Task: estimate the PET-OMat-S+D3(BJ) (machine-learned potential) result for C2H6N10S2 in #2 (under 6 GPa pressure).
Answer: mean atomic volume 8.8 Å³/atom

Task: estimate the PET-MAD-S 1.6 (machine-learned potential) result for AgCu2BiF8 in I-4 (-1.2% uniaxial strain along [110]).
Answer: mean atomic volume 13.4 Å³/atom

Q: What does PET-OMAD-S (machine-learned potential) give for ordered Sn0.5Ge0.5Si2C2 in #8?
A: The mean atomic volume is 13.0 Å³/atom.

Task: estimate the PET-MAD-S 1.6 (machine-learned potential) result for ordered Hf1.5Ti0.5CrSi2 in #38 (-1% uniaxial deformation along [100]).
Answer: mean atomic volume 15.4 Å³/atom

Q: What does HSE06 give for Cd3S2Te in #8?
A: The mean atomic volume is 28.6 Å³/atom.

Task: estimate the WC result for ordered W0.75Mo0.25O3 in #107.
Answer: mean atomic volume 13.9 Å³/atom

Task: estimate the SOGGA result for PdNb2Te4 in #12.
Answer: mean atomic volume 22.5 Å³/atom

Q: What does HSE06 give for CuNiBa2As2 in #187?
A: The mean atomic volume is 24.6 Å³/atom.